At the DFT (PBEsol) level, KLiCdS2 in P2/c shows a formation energy of -0.94 eV per atom.
According to DFT (PBEsol), intermetallic Hf₂Zr₃Cu in P4/mmm has a formation energy of -0.05 eV per atom.
At the r2SCAN+SOC level, Cu2InGa in P4/mmm shows a formation energy of 0.09 eV per atom.
At the r2SCAN+rVV10 level, Cd4S3Se in Cm shows a formation energy of -0.81 eV per atom.
At the MACE-MPA-0 (machine-learned potential) level, MgGe₄O₉ in C2 shows a formation energy of -1.89 eV per atom.
At the WC level, VGaF₆ (vanadium gallium fluoride) in R3̄ (remark: doubtful: it includes the strain energy of another functional's geometry) shows a formation energy of -2.78 eV per atom.
According to DFT (r2SCAN), Ti2NbCu in Fm-3m has a formation energy of 0.03 eV per atom.
At the DFT (r2SCAN) level, InAlSe₂ (indium aluminum selenide) in C2/c shows a formation energy of -0.81 eV per atom.